{"formula": "hexagonal TiReSe4", "sg": "P-6m2, no. 187", "xc": "PBE+D3(BJ)", "volume [Å³ per atom]": 20}
{"formula": "trigonal Al2B4N5P", "sg": "P3m1, no. 156", "xc": "PBEsol+D3", "remark": "doubtful: it includes the strain energy of another functional's geometry", "formation energy [eV per atom]": -0.2}
{"formula": "monoclinic H4MgCdO4", "sg": "C2/m, no. 12", "xc": "PBE+D3(BJ)", "static dielectric constant": 9}
{"formula": "hexagonal Hf3Si3N8", "sg": "P-6, no. 174", "xc": "PET-OMat-S+D3(BJ) (machine-learned potential)", "formation energy [eV per atom]": -1.3}